First-principles data

- Ta₂V₂C₃ (space group R3m, #160): optPBE-vdW atomic volume 11.3 A^3/atom
- Al₂PAs (space group P-4m2, #115), -1.2% axial strain in the [001] direction: PBEsol on HSE06 bands + spin-orbit coupling directionally averaged electron mobility at 300 K 691.7 cm2/V·s, μ_n (∥ stress, 300 K) 923.6 cm2/V·s, μ_h (300 K, directional average) 158.7 cm2/V·s, 300 K mobility of holes averaged over directions perpendicular to the stress 156.9 cm2/V·s
- TiV₂Mn (space group Immm, #71): r2SCAN atomic volume 13.2 A^3/atom
- Ga₄NAs₃ (space group Pmm2, #25): r2SCAN lowest zone-center optical phonon frequency (negative if imaginary) 73.78 cm-1
- MgZrCo (space group Cmcm, #63), at 9 GPa: PBEsol (remark: without LO-TO splitting) highest Γ-point phonon frequency 327 cm-1
- Hg₂InAlBr₄ (space group P1, #1), in the unit cell of Hg₂InAlCl₄: r2SCAN lowest zone-center optical phonon frequency (negative if imaginary) 13.36 cm-1, relative permittivity ε_r (electronic contribution, averaged over directions) 5.820, isotropically averaged refractive index n(λ → ∞) 2.413
- GaBP2 (space group R3m), +2% biaxial strain in the (0001) plane: PET-OMAD-S+D3(BJ) (machine-learned potential) atomic volume 15.6 A^3/atom
- TaRhPtMn (space group I-4m2): MACE-MPA-0 (machine-learned potential) atomic volume 15.3 A^3/atom
- Ni₃PtAu₄ (space group R-3m, #166): r2SCAN formation energy from the elements 0.15 eV/atom
- Ca₅VO₆ (space group C2/m, #12): r2SCAN (remark: not the ground state) lowest zone-center optical phonon frequency (negative if imaginary) 188.2 cm-1
- Cd₂Hg₅Te₇ (space group R3m, #160): PET-OMat-S (machine-learned potential) (remark: without LO-TO splitting) highest Γ-point phonon frequency 139 cm-1
- InLa₂ (space group I4/mmm, #139): r2SCAN ρ_0λ within the basal plane 11.57 10⁻¹⁶ Ω m², c-axis resistivity–mean free path product 15.80 10⁻¹⁶ Ω m²
- ZrHf₂Mo (space group P4/mmm, #123), in the unit cell of ZrTi₂Mo: optB88-vdW density of states within about 0.2 eV of the Fermi energy 1.360 states/eV per atom, average Fermi velocity 4.090 10⁵ m/s
- LiZrNO (space group Pmmn): HSE06 computed band gap E_g 2.87 eV
- Mg₂CdZnTe₄ (space group Pmm2, #25): PET-MAD-S 1.6 (machine-learned potential) atomic volume 32.6 A^3/atom
- BaTiAs₂O₈ (space group P-3, #147): PBEsol compression modulus 42 GPa
- In₂HfZn₃ (space group P4/mmm, #123): PBEsol density of states within about 0.2 eV of the Fermi energy 0.378 states/eV per atom
- Hg₅SSe₂Te₂ (space group R3m, #160): r2SCAN lowest zone-center optical phonon frequency (negative if imaginary) 13.84 cm-1
- ZnCd₄S₂Se₃ (space group R3m, #160), (0001)-plane biaxial strain: -2%: PET-OMAD-S (machine-learned potential) lowest zone-center optical phonon frequency (negative if imaginary) 24.41 cm-1
- PbHg₄S₃Se₂ (space group C2/m, #12): PBEsol atomic volume 22.2 A^3/atom
- Fr₂NbSeCl₅ (space group I4mm, #107): PBEsol relative permittivity ε_r (electronic contribution, averaged over directions) 3.623, isotropically averaged refractive index n(λ → ∞) 1.903
- Si₂Ge₃C (space group Imm2, #44), (001)-plane biaxial strain: +1%: r2SCAN atomic volume 18.1 A^3/atom
- Sr₂Mg₂PdPtSi₄ (space group C222, #21), (100)-plane biaxial strain: +2.25%: r2SCAN lowest zone-center optical phonon frequency (negative if imaginary) 69.78 cm-1
- Ba₂La₄S₇O (space group R3m, #160): r2SCAN electron band mass 0.71 mₑ